First-principles data

With HSE06 on r2SCAN geometries, we obtain for interstitial Ir in a bond-switching model of normal-density amorphous SiO₂ (average of the lowest-energy sites of the cells) (remark: not checked against measurements; the glass is a bond-switching model) an ε(1+/2+) − Ev of 2.14 eV, an ε(0/1+) − Ev of 3.26 eV and an ε(1-/0) − Ev of 5.17 eV.
With DFT-HSE06, we obtain for a vacant In site near the interface of Al₂O₃ with In-terminated InP(001) (at 0.2 Å into InP off interface 1, the cation-terminated InP (001) upper face bordering Al₂O₃, with bonds to 3 O and 2 P) (remark: one site in one model; this method missed its lab check) a P3̄1 isotropic hyperfine constant (A_iso) on the maximum-spin atom, charge state 0 of 151.7 MHz.
Calculations on the Sr–vacancy complex (Sr_Hf–V_O) in ferroelectric orthorhombic hafnium oxide (ground-state configuration in each charge state) with DFT-HSE06 (remark: not checked against measurements) yield an Ω_rel at q = 0 of 9.2 Å³, a strain derivative of the formation energy in charge state 0 under tensile biaxial strain in the (001) plane of -118 meV/% and a ∂E_form/∂ε for [100] uniaxial loading with free lateral relaxation, tensile strain positive, charge 0 of -60 meV/%.
Calculations on the reaction Zr* + 4 F* + 4 CH3OH(g) → Zr vacancy + Zr(OCH3)4(g) + 4 HF(g) at a top Zr atom (originally bonded to 6 F) on amorphous-phase ZrF₄ (A = 1.39 nm² per surface cell) with RPBE//r2SCAN+rVV10 (remark: r2SCAN+rVV10 missed its lab check on which materials etch; one site of one small amorphous model) yield an overall reaction energy per removed atom of 3.46 eV.